Calculated properties

HSE06 gives Be at the Si position in scheelite-type O$_4$SiZr (substitution level 1/4) a calculated maximum gap around the Fermi energy of 3.603 eV, a calculated HOMO-LUMO energy gap ΔE$_{HL}$ of 1.609 eV, a total spin moment m$_s$ of the cell of 2 μ_B and a maximum spin magnetic moment on a single atom of 0.677 μ_B. When undoped O4SiZr (amorphous) is measured, the band gap is 6.0 eV.

HSE06@PBE predicts that a Hf$_2$MgO$_5$(001) slab [Cmcm, No. 63] (5.2-Å-thick slab) has a calculated energy gap of 4.84 eV.

LDA gives GaMg$_3$ [P$\bar{6}$m2, No. 187] (remark: doubtful) a mean magnitude of the group velocity on the Fermi surface of 9.556 10⁵ m/s.

HSE06 predicts that Mg at the Be position in BeLi$_2$SiTe$_4$ [I$\bar{4}$, No. 82] (substitution level 1/4) (remark: doubtful: it includes the strain energy of another functional's geometry) has a substitution energy E$_{sub}$ of -0.94 eV.

HSE06 gives Ag at the In position in roquesite (CuInS$_2$) (substitution level 1/8) (remark: doubtful: it includes the strain energy of another functional's geometry) a substitution energy E$_{sub}$ of 2.71 eV.

LDA gives a neutral Sb vacancy (next to 1 Se and 5 Te) in Sb$_2$SeTe$_2$ [P2$_1$/m, No. 11] (40-atom supercell, elemental reference states) (remark: doubtful) a formation energy E$_f$ of 1.26 eV.

r²SCAN predicts that a F$_5$Rb$_2$Ti(100) slab [Immm, No. 71] (10.0-Å-thick slab) (remark: doubtful: the cells may differ in a second way, such as a distortion that only some of them made, so their differences needn't come from the stated change) has an E$_{surf}$ of 0.41 J m⁻².

r2SCAN+rVV10 gives Pd$_3$Zr [I4/mmm, No. 139] a mean density of states in a window of roughly ±0.2 eV centred on E$_F$ of 0.347 states/eV per atom and a mean magnitude of the group velocity on the Fermi surface of 5.337 10⁵ m/s.

PBEsol+D3(BJ) predicts that Ga$_2$In$_2$SSe$_3$ [Pm, No. 6] has a calculated energy gap of 0.69 eV.

r²SCAN predicts that the (100) surface of TiMn2Ga5 [I4/mmm] (5.7 Å film) has a maximum spin magnetic moment on a single atom of 4.142 μ_B.

LDA gives Al$_2$Hf$_2$Ir$_2$MnNi [P$\bar{4}$m2, No. 115] a mean density of states in a window of roughly ±0.4 eV centred on E$_F$ of 0.562 states/eV per atom.

PBEsol gives an AuCa$_2$Pd(010) slab [P2$_1$/m, No. 11] (6.7-Å-thick slab) a calculated energy gap of 0.00 eV.